DFT results

A C atom (bonded to H and 2 C; one of 3 alike) of intact adsorbed pyridine on amorphous HfO2 with 6.7 F atoms/nm² (coverage 0.84 per nm²) was studied in PBEsol ΔSCF on r2SCAN+rVV10 geometries (remark: not checked against measurements; one small patch, and a learned potential made the glass; the surface is metastable, as it has a lower form), where its core-level C 1s binding-energy shift (relative to C bonded to H and 2 C in gaseous pyridine, a mean over 3 such atoms) equals 0.01 eV.
MoF6(a) → MoF5(a) + F(a) on the Mo(110) surface with a preadsorbed boron density of 23.2 atoms/nm² (1.12 nm² cell) was studied in RPBE//rev-vdW-DF2 (remark: only an estimate, as no saddle converged), where its activation barrier from the adsorbed reactant equals 0.02 eV.